DFT results

tetragonal GaAu₃Ca in I4mm, No. 107 / GGA-PBEsol / heat of formation -0.5 eV atom⁻¹
tetragonal GaAuS₂ in I-42d, No. 122 / PET-MAD-S 1.6 (machine-learned potential) / V/N 21 Å³ per atom
trigonal AuPd in P-3m1, No. 164, superlattice with a 3 + 3 repeat / TPSS / V/N 16 Å³ per atom
tetragonal PtIrRh₆ in P4/mmm, No. 123, superlattice with a 1 + 1 repeat / DFT-LDA (remark: doubtful: it includes the strain energy of another functional's geometry) / heat of formation 0.0 eV atom⁻¹